DFT-r2SCAN gives CsAuSe3 [C2/c] an E_form of -0.6 eV/atom.
r2SCAN+SOC gives tetragonal CaAg2As2 [I4/mmm] an electronic density of states near the Fermi level (within about 0.2 eV) of 0.370 states/eV per atom.
DFT-PBEsol gives tetragonal Cs2SCl4Br2 [I4/mmm] a bulk modulus of 12 GPa.
DFT-HSE06 gives monoclinic Au4AgIn [C2/m] an electronic density of states near the Fermi level (within about 0.2 eV) of 0.267 states/eV per atom, a Voigt–Reuss–Hill shear modulus of 22.70 GPa, an aggregate Young's modulus Y (VRH) of 64.07 GPa, a Voigt-Reuss-Hill Poisson ratio ν_VRH of 0.411, a vL (polycrystal) of 3.127 km s⁻¹ and a vt (polycrystal) of 1.214 km s⁻¹.
DFT-r2SCAN predicts that cubic ScHfRuFe [F-43m] has a cell volume per atom of 16 A^3/atom.
DFT-r2SCAN gives CsRbLi2Zn2S4 [C2] a mean bond length at the Rb site for 24-fold coordination of 3.907 angstrom and a mean bond length at the Cs site for 24-fold coordination of 3.907 angstrom.
DFT-HSE06 gives Ta3In3Al2 [P-62m] a wavenumber of the lowest-lying optical phonon at the Brillouin zone centre (negative if imaginary) of 60.34 1/cm.
DFT-r2SCAN gives rhombohedral SrPt4O8 [R-3m] (at the lattice parameters of SrNi4O8) a wavenumber of the lowest-lying optical phonon at the Brillouin zone centre (negative if imaginary) of -301.7 1/cm.